Computed values

HSE06 ΔSCF on r²SCAN+rVV10 geometries predicts that a surface Hf atom (bonded to 5 O, and to 2 Cl of the adsorbate; 0.8 Å below the adsorbate-free surface's top heavy atom) beside intact adsorbed Si2Cl6 on clean m-HfO2(001) (coverage 0.95 per nm²) (remark: its lab check passed, but had no case like this; the surface is metastable, as it has a lower form; its calibration, in a metal, may not carry over; at best metastable, as a reacted form is lower; less sure for a transition metal in a compound) has an EB(Hf 4f7/2) (adsorbate-free surface E_vac = 0, calibrated to one experimental line) of 22.26 eV.